Simulation summary

formula, space group, system, method, calculated E_gap [eV]
Pd6 Pt2 V1, No. 69, -, r²SCAN, 0.00
Al3 Pt4 Sc1, No. 166, "(11-20) slab, 10.7-Å-thick slab", HSE, 0.00